Ge3Nb3Os2Ru in Ima2 was studied in r2SCAN, where its ρ_calc equals 11.64 g/cm³, its cohesive energy of the solid equals 6.31 eV per atom and its total density of states (TDOS) at E_F equals 0.53 per eV per atom.

CN2Tl2 in C2/m was studied in r2SCAN+rVV10, where its ρ_calc equals 7.12 g/cm³, its decomposition energy (negative if stable) equals 97 meV atom⁻¹ and its cohesive energy of the solid equals 4.32 eV per atom.

Within r2SCAN, B2 LaMg in Pm-3m (non-spin-polarized) is found to have a ρ_calc of 4.30 g/cm³, a cohesive energy of the solid of 2.95 eV per atom and a total density of states (TDOS) at E_F of 1.06 per eV per atom.

Within r2SCAN, AgF4Ru in P2_1/c is found to have a ρ_calc of 5.69 g/cm³ and a cohesive energy of the solid of 3.75 eV per atom.